Calculated properties

r²SCAN gives interstitial H in amorphous In-Sn oxide (In:Sn = 5:1) (155-atom sample no. 6) (remark: a learned potential made the glass; not checked against measurements) an average site energy over all O sites, referenced to the lowest-energy configuration found, q = +1 of 0.90 eV and a σ(E) across all O sites at charge +1 of 0.39 eV.